DFT results

* Sc5Rh6Ga intermetallic (Immm), neutral vacant scandium site (site 3 of 3), 24-atom cell, μ_i = μ_i(pure element): GGA-PBEsol formation energy 3.60 eV
* Ag6ZnGa5 intermetallic (C2/m), neutral vacant gallium site (next to 6 Ag, 5 Ga and 1 Zn), 36-atom cell, μ_i = μ_i(pure element): r²SCAN formation energy 0.35 eV
* TiPt9Pd2 intermetallic (P4/mmm), neutral antisite titanium on the platinum sublattice (site 1 of 4), 24-atom cell, μ_i = μ_i(pure element): PET-MAD-S 1.6 (machine-learned potential) formation energy -0.84 eV
* titanium tantalum niobium carbide (Ti4TaNb3C8) (C2/m), neutral antisite niobium on the titanium sublattice (site 2 of 2), 48-atom cell, μ_i = μ_i(pure element): PET-OMat-S (machine-learned potential) formation energy 0.82 eV
* tantalum cobalt silicide (TaCoSi) (Pnma), neutral antisite cobalt on the silicon sublattice, 24-atom cell, μ_i = μ_i(pure element): r²SCAN+rVV10 formation energy 2.64 eV
* Mg2Au2Ag intermetallic (P4/mbm), neutral antisite gold on the magnesium sublattice, 30-atom cell, μ_i = μ_i(pure element): vdW-DF2 formation energy 1.12 eV
* hafnium titanium nitride (Hf6TiN7) (R-3), neutral hydrogen in an interstitial position, 28-atom cell, μ_i = μ_i(pure element): PET-OMAD-S (machine-learned potential) formation energy 1.47 eV
* ordered ZnS0.25Se0.75 (Cm), neutral vacant sulfur site, 32-atom cell, μ_i = μ_i(pure element): r²SCAN formation energy 4.07 eV